Simulation summary

## NaGaTe2 (sodium gallium telluride) in R-3m, No. 166, cell parameters taken from NaScTe2
PBEsol results
power reflection coefficient at 589 nm: 38.71 %
n at 589 nm: 3.746
imaginary part of the refractive index at 589 nm: 1.387
n at 193 nm: 1.016
imaginary part of the refractive index at 193 nm: 2.050